MACE-MPA-0 (machine-learned potential) predicts that hexagonal Al1 Sb1 (P6_3/mmc, No. 194) (+2% (0001) biaxial strain, out-of-plane dimension fixed) has a softest optical mode frequency at q = 0 (negative if unstable) of 71.31 cm-1.

DFT-PBEsol predicts that Pb2TiNbO6 (P4/mmm) (+2% biaxial strain in the (001) plane, other dimensions held) has a softest optical mode frequency at q = 0 (negative if unstable) of -56.81 cm-1.

DFT-HSE06 predicts that rhombohedral Mo3 Pt2 Ta3 (R32, No. 155) has a softest optical mode frequency at q = 0 (negative if unstable) of 79.82 cm-1.

rVV10 predicts that rhombohedral Al2 N1 (R-3m, No. 166) has a softest optical mode frequency at q = 0 (negative if unstable) of 87.85 cm-1.

PET-OMAD-S (machine-learned potential) gives monoclinic Al2 La2 Se3 Te1 (Pm, No. 6) a softest optical mode frequency at q = 0 (negative if unstable) of 66.78 cm-1.

r2SCAN+D3(BJ) predicts that trigonal S3 Se1 V1 W1 (P3m1, No. 156) has a softest optical mode frequency at q = 0 (negative if unstable) of 30.68 cm-1.

PET-MAD-S 1.6+D3(BJ) (machine-learned potential) gives trigonal Be1 Te3 Zn2 (P3m1, No. 156) (at p = 1.5 GPa) a softest optical mode frequency at q = 0 (negative if unstable) of 42.67 cm-1.

DFT-PBEsol predicts that rhombohedral Ag2 Br6 Cd1 Sn1 (R3, No. 146) has a softest optical mode frequency at q = 0 (negative if unstable) of 36.96 cm-1, a mean clamped-ion dielectric constant of 5.812 and a n_avg (long-wavelength limit, mean over directions) of 2.411.

DFT-r2SCAN gives monoclinic Ba1 O3 Sn2 (C2/c, No. 15) a softest optical mode frequency at q = 0 (negative if unstable) of 33.49 cm-1.

In experiments on unstrained V2O5 (Pmmn), the electronic permittivity is 4 and the refractive index is 2.42. DFT-PBEsol predicts that high-pressure δ-V2O5 (+1.5% (010) biaxial strain) has a softest optical mode frequency at q = 0 (negative if unstable) of 98.10 cm-1, a mean clamped-ion dielectric constant of 8.976 and a n_avg (long-wavelength limit, mean over directions) of 2.996.

DFT-r2SCAN predicts that rhombohedral Be1 Mg4 S1 Se4 (R3m, No. 160) has a softest optical mode frequency at q = 0 (negative if unstable) of 36.20 cm-1, a mean clamped-ion dielectric constant of 4.404, a n_avg (long-wavelength limit, mean over directions) of 2.099 and a double refraction (ne − no) of -0.022.

DFT-r2SCAN predicts that Mg2NCl (R-3m) has a softest optical mode frequency at q = 0 (negative if unstable) of 90.25 cm-1, a lattice thermal conductivity (κxx + κyy + κzz)/3 at 300 K of 10.43 W/mK, a κ_lat ⊥ c at 300 K of 13.02 W/mK, a lattice thermal conductivity κL along c at 300 K of 5.268 W/mK and an isotopically pure lattice thermal conductivity κ_pure at 300 K, averaged over x, y and z of 10.89 W/mK.

DFT-HSE06 gives orthorhombic Al4 Ca2 Cu1 Pd1 (Amm2, No. 38) a softest optical mode frequency at q = 0 (negative if unstable) of 104.7 cm-1.

DFT-PBEsol predicts that tetragonal Al1 Mg1 Sr1 (P4/nmm, No. 129) has a softest optical mode frequency at q = 0 (negative if unstable) of 87.79 cm-1, a ρab (phonon-limited, 300 K) of 17.44 μΩ cm, an e-ph resistivity at 300 K (I ∥ c) of 82.69 μΩ cm, an EPC constant λ of 0.290 and an electronic mean free path at T = 300 K of 7.902 nm.

HISS gives tetragonal Al1 Mg5 Pd1 (P4/mmm, No. 123) a softest optical mode frequency at q = 0 (negative if unstable) of 119.7 cm-1.

PET-OMat-S (machine-learned potential) gives NbAuAl2 (P4/mmm) (+2% biaxial strain in the (100) plane, other dimensions held) a softest optical mode frequency at q = 0 (negative if unstable) of 83.26 cm-1.